Simulation summary

With r²SCAN+rVV10, we obtain for the (0001) surface of PbSb2O6-type CaSb2O6 (P-31m) a specific surface energy of 1.1 J/m².